First-principles data

| crystal | system | functional | remark | NQCC C_Q for ¹⁷O [MHz] |
|---|---|---|---|---|
| amorphous indium gallium oxide with an atomic In:Ga ratio of 2:1 | O atom (bonded to 3 In and 1 Ga; 3.12 Å from the defect) at an O vacancy holding one H (charge -1; as H on metal; the missing O was bonded to 2 In and 1 Ga; nearest metals Ga at 1.9 Å, In at 2.1 Å, In at 2.3 Å, In at 3.2 Å and Ga at 3.3 Å) | LAK on r2SCAN geometries | such values missed their lab check; a learned potential made the glass; metals trap two of the electrons, and in HSE06 such forms are almost never as stable as charge +1; the sign means little, as η is near 1 | 1.79 |
| amorphous 1:3:6 indium-gallium-zinc oxide | O atom (bonded to 1 In and 3 Zn; 3.34 Å from the defect) at an O vacancy (charge 0; the missing O was bonded to 1 Ga and 3 Zn; nearest metals Ga at 1.4 Å, Zn at 1.7 Å, Zn at 1.8 Å, Zn at 2.5 Å and Zn at 3.5 Å) | HSE06 on r2SCAN geometries | such values missed their lab check; a learned potential made the glass | 1.21 |